lutetium cobalt manganese oxide LuCoMnO₄ [R3m, rhombohedral]
functional: DFT-PBE
remark: doubtful
density of states within about 0.2 eV of the Fermi level: 0.143 states/eV per atom
spin polarisation near the Fermi level: -46.19 %

ordered Sn₀.₃₇₅Ge₀.₆₂₅ [Pm, monoclinic], pressure: 1 GPa
functional: DFT (LDA)
density of states within about 0.4 eV of the Fermi level: 0.089 states/eV per atom

Y2CrCoO6 [P-6m2]
functional: DFT-PBEsol
computed band gap: 0.00 eV

rubidium potassium aluminum fluoride RbKAl₂F₈ [Cmmm, orthorhombic]
functional: HSE06@PBE
computed band gap: 9.42 eV

Al2PAs [P-4m2], +1.8% shear strain between [100] and [001]
functional: GFN1-xTB (tight binding)
lowest optical phonon at the zone centre (negative if imaginary): 86.13 cm⁻¹

Ti2NbAl9 [C2/m]
functional: SCAN
remark: doubtful: it includes the strain energy of another functional's geometry
energy of formation: -0.44 eV/atom

vanadium selenide VSe₂, nanosheet, in-plane εxx = εyy = -1%
functional: DFT-PBEsol
work function: 5.51 eV

zincblende InSb [F4̄3m, cubic], +1.5% equibiaxial strain in (001)
functional: revTPSS
energy relative to the unstrained cell: 2.008 meV/atom
mean in-plane stress, positive in tension: 0.780 GPa

TaNbC2 [P-6m2], on the lattice of TaNbN2
functional: DFT-PBEsol
lowest optical phonon at the zone centre (negative if imaginary): 144.3 cm⁻¹

SnReTe4 [P-6m2]
functional: rev-vdW-DF2
energy of formation: 0.14 eV/atom

ordered In₀.₅Al₀.₅N [P3m1, trigonal], uniaxial [0001] strain of -1.5%
functional: DFT-PBEsol
remark: without LO-TO splitting
top optical phonon: 718 cm-1

NbW2Mo3S6Se6 [P-62m], -1.5% uniaxial strain along [0001]
functional: rev-vdW-DF2
energy relative to the unstrained cell: 0.944 meV/atom
uniaxial stress, positive in tension: -0.923 GPa